Simulation summary

Formula; Symmetry; Method; Result
LiCo5Al6; P-3m1, No. 164; DFT-r2SCAN; net magnetization 0.0 μ_B/atom
KScO2(10-14) slab; R-3m, No. 166; band alignment in G0W0 (on r2SCAN's bands); "IP (G0W0, most stable surface) 5.59 eV; electron affinity χ of the lowest-energy surface from G_0W_0 -0.72 eV"